DFT results

At the HSE03 level, substitutional Mg on the Ga site in a sheet of InGaSSe (site fraction 1/9) (remark: doubtful) shows an ionization energy of 6.2 eV.

According to HISS, the (100) surface of BeZnGe2As4 [#82] (8.3 Å thick layer) has an ionization energy of 5.5 eV.

At the HISS level, a thin (001)-oriented layer of Pb2O3 (around 9 angstroms thick, outermost lead swapped out for germanium) shows an ionization energy of 6.0 eV.

At the r2SCAN+D3(BJ) level, a sheet of CaBi2S4 [R-3m] (2 layers) shows an ionization energy of 6.4 eV.

According to r2SCAN, the (11-20) surface of SnGe3Se3Te [#160] (6.1 Å thick layer) has an ionization energy of 5.2 eV.

At the LDA level, the (010) surface of CdHgZnSe3 [#8] (4.2 Å thick layer) shows an ionization energy of 5.8 eV.

At the r2SCAN level, the (010) surface of Rb2Li2PbO4 [#12] (6.9 Å thick layer) shows an ionization energy of 4.1 eV.

According to PBEsol, the (11-20) surface of SrZrPI [R3m] (8.1 Å film) has an ionization energy of 2.4 eV.

According to WC, the (001) surface of L-Mg2NF (5.0 Å thick layer) has an ionization energy of 3.9 eV.

At the HSE06 level, the (11-20) surface of In3AlN3P [#156] (5.3 Å thick layer) shows an ionization energy of 5.6 eV.

According to HISS+SOC, the (110) surface of La2AgP2O [#12] (12.1 Å thick layer) has an ionization energy of 3.4 eV.

According to HISS+SOC, the (10-11) surface of Li6UO6 [#166] (15.5 Å thick layer) has an ionization energy of 6.1 eV.

According to SG4, the (100) surface of Al5PAsSb3 [Imm2] (8.4 Å film) has an ionization energy of 4.7 eV.

At the r2SCAN level, the (100) surface of SrAu2P [#119] (8.7 Å thick layer) shows an ionization energy of 3.7 eV.

According to PBEsol+D3(BJ), the (010) surface of SrI2 [#61] (7.6 Å thick layer) has an ionization energy of 6.3 eV.

At the r2SCAN level, the (010) surface of LaCu2F6 [#12] (6.1 Å thick layer) shows an ionization energy of 5.0 eV.

At the HSE06+D3 level, a 2D sheet of TaS2H [#160] (4 ML) (remark: doubtful) shows an ionization energy of 6.8 eV.

According to PBEsol, the (11-20) surface of YScCS [#186] (7.1 Å thick layer) has an ionization energy of 3.6 eV.

At the r2SCAN level, the (010) surface of alpha-PbO2 [Pbcn] (8.9 Å film) shows an ionization energy of 7.6 eV.

According to r2SCAN, the (001) surface of beta-LiAlH4 (7.8 Å thick layer) has an ionization energy of 6.9 eV.

According to GAM, the (11-20) surface of RaPbTeO6 [P312] (8.3 Å film) has an ionization energy of 6.6 eV.

According to BLYP, the (11-20) surface of wurtzite CdO (14.5 Å thick layer) has an ionization energy of 5.5 eV.

According to BEEF-vdW, the (010) surface of ordered In0.2Ga0.8As [#8] (8.1 Å thick layer) has an ionization energy of 5.2 eV.

According to r2SCAN, the (100) surface of Cs2RbMnO4 [#44] (12.5 Å thick layer) has an ionization energy of 3.2 eV.